Computed values

Compound	Symmetry	System	Functional	Result
AlAg	P4/mmm, #123	(100) slab, d_slab = 12.8 Å	SOGGA	electronic density of states near the Fermi level (within about 0.2 eV) 0.335 states/eV per atom
YFBr2	-	V_Y[0] in a sheet, 36-atom simulation cell	AM05	net magnetic moment of the simulation cell (spin only) 1 μ_B; largest atomic spin magnetic moment 0.247 μ_B
CuMnLi14O9	P3, #143	-	N12	electronic density of states near the Fermi level (within about 0.4 eV) 0.408 states/eV per atom; near-EF spin polarization 20.08 %; largest atomic spin magnetic moment 3.634 μ_B
KTlO2	R-3m	(11-20) surface, 8.6 Å film	mBEEF	theoretical smallest direct gap 1.842 eV
CaSr2BaSb2O	I4mm, #107	(100) slab, d_slab = 9.9 Å	PBEsol	electron affinity (EA) 2.10 eV
Hf2CN4	P-3m1, #164	(10-11) slab, d_slab = 11.3 Å	HISS+SOC	ionisation energy 6.63 eV
MoFe4	I4/mmm	(001) surface, 14.5 Å film	r2SCAN	E_surf 2.50 J m⁻²
SnAu2Y2	P42/mnm, #136	(101) slab, d_slab = 10.7 Å	r2SCAN	electronic density of states near the Fermi level (within about 0.2 eV) 0.567 states/eV per atom